First-principles data

| formula | space group | functional | result |
|---|---|---|---|
| tetragonal ZnRh2La2 | P4/mbm | DFT-r2SCAN | optical dielectric constant (real part, 633 nm) 1.2; ε″(633 nm) 23 |
| tetragonal BiCo2Sc5 | I4/mcm | DFT-r2SCAN | Fermi-level density of states 0.45 per eV per atom |
| rhombohedral Pu3TlK2O12 | R-3m | DFT-r2SCAN | conduction-band effective mass parallel to the ab plane 1.6 m_e |
| tetragonal CuScAs2 | P4/nmm | DFT-r2SCAN | enthalpy of formation -0.79 eV per atom |